DFT results

1. Co5SiP2 [P4/nmm]: r2SCAN+rVV10 volume 10.9 Å3/atom
2. RhCo3Fe3Mn [P4/mbm]: DFT (r2SCAN) volume 12.1 Å3/atom
3. Cu8Fe2O7 [C2]: r2SCAN+U volume 13.6 Å3/atom
4. HfZn4N4 [P1]: DFT (r2SCAN) volume 11.8 Å3/atom
5. MnCo3B4 [Pm]: DFT (r2SCAN) volume 7.8 Å3/atom
6. NbGaO3 [Cm]: DFT (r2SCAN) volume 13.2 Å3/atom
7. AlSc2N3 [P3m1]: DFT (r2SCAN) volume 11.1 Å3/atom
8. FeScAlCrTe6 [P-31c]: r2SCAN+rVV10 volume 26.2 Å3/atom
9. ordered W0.5Mo0.5Fe [R3m]: DFT (r2SCAN) volume 13.4 Å3/atom
10. Al2SeO6 [P42/mnm]: hybrid DFT (HSE06) volume 8.8 Å3/atom
11. RhCoMn2Li2Sb2 [P-4m2]: DFT (r2SCAN) volume 14.5 Å3/atom
12. Ba3Sb2P4 [Cc]: DFT (r2SCAN) volume 31.1 Å3/atom